First-principles data

According to GGA-PBEsol, a Hf_Ca center (16-fold site) in Ca₂P₂Pt₅ (#123) (site fraction 1/8) has a density of states within about 0.4 eV of the Fermi level of 0.292 states/eV per atom.

At the GGA-PBEsol level, a neutral O vacancy (site 1 of 5) in Ca2CrPO7 (Cm) (33-atom cell) shows a density of states within about 0.4 eV of the Fermi level of 0.209 states/eV per atom, a spin polarisation near the Fermi level of 98.03 %, a net spin moment of the cell of 5 μB and a largest spin moment on one atom of 1.742 μB.

According to HSE12s, a Ca_Sr center in AlGa₂Pt₄Sr (#166) (site fraction 1/4) has a density of states within about 0.4 eV of the Fermi level of 0.308 states/eV per atom.

At the r²SCAN level, a Bᵢ (q = 0) center in CaGe₃Rh₆Sb (#187) (simulation box of 33 atoms) shows a density of states within about 0.4 eV of the Fermi level of 0.370 states/eV per atom.